First-principles data

Task: estimate the DFT (PBE) result for ordered AuZn0.25Cd0.75 (R-3m) (remark: doubtful: it includes the strain energy of another functional's geometry).
Answer: mixing enthalpy with respect to R-3m AuCd and R-3m AuZn 17.49 meV per atom